According to transition-state theory on ωB97M-V//r²SCAN+rVV10, the reaction N-H* + TiCl4 → N-TiCl3* + HCl at a full inhibitor layer of acetic acid (bound by AcOH + NH2* → C2H3O2* + NH3; 4.3 per nm²), less one molecule per cell, on a-Si3N4 with 4.3 NH2/nm² and 4.3 NH/nm² (1.16 nm² cell, gas at 10 Pa) (remark: not checked against measurements; its edge-sharing tetrahedra may be unusually reactive; one patch of a glass that a learned potential made; the slab has a lower form; with estimated vibrations) has an activation energy for reaction out of the adsorbed state from the Arrhenius equation at 250 °C of 1.40 eV, a decadic logarithm of the rate coefficient in s⁻¹ for reaction out of the adsorbed state at 250 °C of -0.4, a decadic logarithm of the reverse reaction rate constant, k in s⁻¹, at 250 °C of 8.8 and a lg of the reactive collision probability at the surface at 250 °C of -2.8.

According to transition-state theory on rev-vdW-DF2//r²SCAN+rVV10, the reaction [C6H4N3]* + Hf(NMe2)4 → NMe2* + [C6H4N3]Hf(NMe2)3 (Hf(NMe2)4 = tetrakis(dimethylamido)hafnium) at a full inhibitor layer of benzotriazole (bound by benzotriazole + OH* → C6H4N3* + H2O; 2.1 per nm²), less one molecule per cell, on amorphous SiO2 surface with an OH density of 4.1 nm⁻² (1.45 nm² cell, gas at 10 Pa) (remark: not checked against measurements; an unconfirmed saddle; one patch of a glass that a learned potential made; the reference layer relaxed to a lower form; the slab has a lower form; with estimated vibrations) has an activation energy for reaction out of the adsorbed state from the Arrhenius equation at 250 °C of 0.34 eV, a decadic logarithm of the rate coefficient in s⁻¹ for reaction out of the adsorbed state at 250 °C of 9.8, a decadic logarithm of the reverse reaction rate constant, k in s⁻¹, at 250 °C of 1.2 and a lg of the reactive collision probability at the surface at 250 °C of -4.5.

At the transition-state theory on r²SCAN+rVV10 level, the reaction TaCl5 → TaCl4* + Cl* at a full inhibitor layer of aniline (bound by aniline → C6H6N* + ½ H2; 5.4 per nm²) on bare Cu(111) slab (1.48 nm² cell, gas at 10 Pa) (remark: not checked against measurements; a surface atom is drawn up, over an unknown barrier; from a constrained structure, not a true saddle; its electronic state is in doubt; with estimated vibrations) shows an activation energy for reaction out of the adsorbed state from the Arrhenius equation at 400 °C of 2.58 eV, a log10 of the first-order pre-exponential factor for reaction of the adsorbed species in s⁻¹ at 400 °C of 12.8, a decadic logarithm of the rate coefficient in s⁻¹ for reaction out of the adsorbed state at 400 °C of -6.6 and a lg of the reactive collision probability at the surface at 400 °C of -21.4.

According to transition-state theory on r²SCAN+rVV10, the reaction Hf(OtBu)4 → C16H35HfO4* + H* (by C-H scission; Hf(OtBu)4 = tetrakis(tert-butoxo)hafnium) at a full inhibitor layer of ethanol (bound by EtOH → C2H5O* + ½ H2; 5.7 per nm²), less one molecule per cell, on bare Ru(0001) slab (1.57 nm² cell, gas at 10 Pa) (remark: not checked against measurements; an unconfirmed saddle; the inhibitors move aside, over an unknown barrier; with estimated vibrations) has an activation energy for reaction out of the adsorbed state from the Arrhenius equation at 250 °C of 0.76 eV, a log10 of the first-order pre-exponential factor for reaction of the adsorbed species in s⁻¹ at 250 °C of 11.4, a decadic logarithm of the rate coefficient in s⁻¹ for reaction out of the adsorbed state at 250 °C of 4.0, a decadic logarithm of the reverse reaction rate constant, k in s⁻¹, at 250 °C of 6.9 and a lg of the reactive collision probability at the surface at 250 °C of -9.2.